First-principles data

crystal	space group	system	theory	result
In2GaAlAs4	I-4	on the lattice of In2GaAlP4	r2SCAN	average nearest-neighbor distance 2.418 Å; average As-site bond length (4 nearest neighbors) 2.462 Å
HfAl₅	Cmmm	+2% strain along [001], no Poisson relaxation	r2SCAN	average nearest-neighbor distance 2.842 Å; shortest center-to-vertex distance in the Hf coordination polyhedron 2.847 Å; distance from Hf to its farthest first-shell neighbor 2.946 Å
half-Heusler ScPtSb	-	-3% biaxial strain in (110), no Poisson relaxation	r2SCAN	average nearest-neighbor distance 2.679 Å; shortest center-to-vertex distance in the Sc coordination polyhedron 2.678 Å; distance from Sc to its farthest first-shell neighbor 2.718 Å
ZrAuAl₂	P4/mmm	using the ZrAuGa₂ cell parameters	r2SCAN	average nearest-neighbor distance 2.886 Å; average Al-site bond length (12 nearest neighbors) 2.913 Å
Ag₂ZnPbSe₄	I4̄	using the Ag₂ZnGeSe₄ cell parameters	r2SCAN	average nearest-neighbor distance 2.460 Å; average Pb-site bond length (4 nearest neighbors) 2.620 Å
ScInC	R-3m	on the lattice of ScInO	r2SCAN	average nearest-neighbor distance 2.426 Å; average C-site bond length (4 nearest neighbors) 2.097 Å
CdS	P6₃mc	-	r2SCAN	average nearest-neighbor distance 2.545 Å; length of lattice vector a 4.158 Å; unit-cell edge length c 27.13 Å; average Cd-site bond length (4 nearest neighbors) 2.545 Å
Li₃LaAs₂	P3̄m1	using the Li₃LaSb₂ cell parameters	HSE06	average nearest-neighbor distance 2.872 Å; average As-site bond length (10 nearest neighbors) 3.075 Å